First-principles data

formula & method & remark & result \\
\hline
a single Ag adatom at a B step (with a triangular microfacet) of Al(111) & transition-state theory on PBEsol with r²SCAN+rVV10's prefactor & the same calculation in r2SCAN+rVV10 missed its lab check on barriers & single-path rate of adatom descent at the step via the hopping mechanism at 25 °C 1.2e+08 s⁻¹; single-path rate of adatom descent at the step via the hopping mechanism at 100 °C 8.2e+08 s⁻¹; single-path rate of adatom descent at the step via the hopping mechanism at 250 °C 7.2e+09 s⁻¹; single-path rate of adatom descent at the step via the hopping mechanism at 400 °C 2.4e+10 s⁻¹ \\
isolated Pd adatom at the A-type step (square microfacet) of Pt(111) & transition-state theory on RPBE with PBEsol's prefactor & the same calculation in r2SCAN+rVV10 missed its lab check on barriers & single-path rate of adatom descent at the step via the hopping mechanism at 25 °C 430000 s⁻¹; single-path rate of adatom descent at the step via the hopping mechanism at 100 °C 9.5e+06 s⁻¹; single-path rate of adatom descent at the step via the hopping mechanism at 250 °C 3.2e+08 s⁻¹; single-path rate of adatom descent at the step via the hopping mechanism at 400 °C 2.3e+09 s⁻¹ \\
single Ag atom adsorbed at the B step edge (triangular microfacet) of Os(0001) & transition-state theory on PBEsol with r²SCAN+rVV10's prefactor & the same calculation in r2SCAN+rVV10 missed its lab check on barriers & single-path rate of adatom descent at the step via the hopping mechanism at 25 °C 36000 s⁻¹; single-path rate of adatom descent at the step via the hopping mechanism at 100 °C 1.2e+06 s⁻¹; single-path rate of adatom descent at the step via the hopping mechanism at 250 °C 6e+07 s⁻¹; single-path rate of adatom descent at the step via the hopping mechanism at 400 °C 5.4e+08 s⁻¹ \\
single Mo atom adsorbed at the B step edge (triangular microfacet) of Ag(111) & transition-state theory on r²SCAN+rVV10 & this method missed its lab check on barriers; the adatom is metastable, as it's lower once it enters or rearranges the surface & single-path rate of adatom descent at the step via the hopping mechanism at 25 °C 71000 s⁻¹; single-path rate of adatom descent at the step via the hopping mechanism at 100 °C 2.1e+06 s⁻¹; single-path rate of adatom descent at the step via the hopping mechanism at 250 °C 9.6e+07 s⁻¹; single-path rate of adatom descent at the step via the hopping mechanism at 400 °C 8.1e+08 s⁻¹ \\
a single Mg adatom at a B step (with a triangular microfacet) of Zn(0001) & transition-state theory on r²SCAN+rVV10 & this method missed its lab check on barriers; only a scale, as the barrier is under 3 kT & single-path rate of adatom descent at the step via the hopping mechanism at 100 °C 1.7e+11 s⁻¹; single-path rate of adatom descent at the step via the hopping mechanism at 250 °C 3.5e+11 s⁻¹; single-path rate of adatom descent at the step via the hopping mechanism at 400 °C 5.2e+11 s⁻¹ \\
a single In adatom at an A step (with a square microfacet) of Au(111) & transition-state theory on PBEsol with r²SCAN+rVV10's prefactor & the same calculation in r2SCAN+rVV10 missed its lab check on barriers; only a scale, as the barrier is under 3 kT & single-path rate of adatom descent at the step via the hopping mechanism at 250 °C 5.9e+10 s⁻¹; single-path rate of adatom descent at the step via the hopping mechanism at 400 °C 1.1e+11 s⁻¹ \\
single Hf atom adsorbed at the B step edge (triangular microfacet) of Pd(111) & transition-state theory on r²SCAN+rVV10 with PBEsol's prefactor & this method missed its lab check on barriers; the adatom is metastable, as it's lower once it enters or rearranges the surface; the slab's magnetism may be an artefact & single-path rate of adatom descent at the step via the hopping mechanism at 25 °C 1.9e-12 s⁻¹; single-path rate of adatom descent at the step via the hopping mechanism at 100 °C 1.1e-07 s⁻¹; single-path rate of adatom descent at the step via the hopping mechanism at 250 °C 0.032 s⁻¹; single-path rate of adatom descent at the step via the hopping mechanism at 400 °C 33 s⁻¹ \\
a single Hf adatom at an A step (with a square microfacet) of Re(0001) & transition-state theory on PBEsol with r²SCAN+rVV10's prefactor & the same calculation in r2SCAN+rVV10 missed its lab check on barriers & single-path rate of adatom descent at the step via the hopping mechanism at 25 °C 0.00071 s⁻¹; single-path rate of adatom descent at the step via the hopping mechanism at 100 °C 0.88 s⁻¹; single-path rate of adatom descent at the step via the hopping mechanism at 250 °C 3000 s⁻¹; single-path rate of adatom descent at the step via the hopping mechanism at 400 °C 270000 s⁻¹ \\
isolated Sn adatom at the A-type step (square microfacet) of Hf(0001) & transition-state theory on r²SCAN+rVV10 with PBEsol's prefactor & this method missed its lab check on barriers; the slab's magnetism may be an artefact & single-path rate of adatom descent at the step via the hopping mechanism at 25 °C 4.5e-08 s⁻¹; single-path rate of adatom descent at the step via the hopping mechanism at 100 °C 0.00039 s⁻¹; single-path rate of adatom descent at the step via the hopping mechanism at 250 °C 12 s⁻¹; single-path rate of adatom descent at the step via the hopping mechanism at 400 °C 3600 s⁻¹ \\
a single Cr adatom at an A step (with a square microfacet) of Co(0001) & transition-state theory on r²SCAN+rVV10 with RPBE's prefactor & this method missed its lab check on barriers; functionals disagree on its spin & single-path rate of adatom descent at the step via the hopping mechanism at 25 °C 5500 s⁻¹; single-path rate of adatom descent at the step via the hopping mechanism at 100 °C 280000 s⁻¹; single-path rate of adatom descent at the step via the hopping mechanism at 250 °C 2.5e+07 s⁻¹; single-path rate of adatom descent at the step via the hopping mechanism at 400 °C 2.9e+08 s⁻¹ \\
a single Pd adatom at an A step (with a square microfacet) of Ti(0001) & transition-state theory on PBEsol & the same calculation in r2SCAN+rVV10 missed its lab check on barriers & single-path rate of adatom descent at the step via the hopping mechanism at 25 °C 2.2e-09 s⁻¹; single-path rate of adatom descent at the step via the hopping mechanism at 100 °C 3.6e-05 s⁻¹; single-path rate of adatom descent at the step via the hopping mechanism at 250 °C 2.2 s⁻¹; single-path rate of adatom descent at the step via the hopping mechanism at 400 °C 1000 s⁻¹ \\